Task: estimate the r2SCAN+rVV10 result for Se4 Sn2 Te2 V1 [#12] (lattice fixed to that of VPt2Se4Te2).
Answer: net magnetization 0.21 Bohr magnetons per atom